[PET-OMAD-S (machine-learned potential)] cobalt nickel vanadium antimonide (CoNiV2Sb4) [P-3m1], -1.5% (0001) biaxial strain: elastic strain energy = 3.541 meV/atom, mean in-plane stress (negative in compression) = -2.082 GPa